Calculated properties

LAK with a full core hole on r2SCAN geometries predicts that an O atom (neighbours Ga at 1.84 Å (which has 4 O), Zn at 1.89 Å (4 O), Zn at 1.95 Å (4 O)) in amorphous InGaZnO4 of low density (5.53 g/cm³) (defect-free, quenched sample 8, 1 eV broadening, energy scale calibrated to ZnO's measured peak) (remark: not checked against measurements; a learned potential made the glass) has a peak cross-section of the O K-edge absorption (1st of 2 peaks) of 1.25 Mb and a peak cross-section of the O K-edge absorption (2nd of 2 peaks) of 0.39 Mb.
LAK with a full core hole on r2SCAN geometries gives an O atom (neighbours Ga at 1.81 Å (which has 4 O), In at 2.08 Å (6 O)) in amorphous mixed oxide of indium, gallium and zinc in the atomic proportions 2:1:1 (defect-free, quenched sample 8, 1 eV broadening, energy scale calibrated to ZnO's measured peak) (remark: not checked against measurements; a learned potential made the glass) a peak cross-section of the O K-edge absorption (1st of 3 peaks) of 0.99 Mb, a peak cross-section of the O K-edge absorption (2nd of 3 peaks) of 0.81 Mb and a peak cross-section of the O K-edge absorption (3rd of 3 peaks) of 0.49 Mb.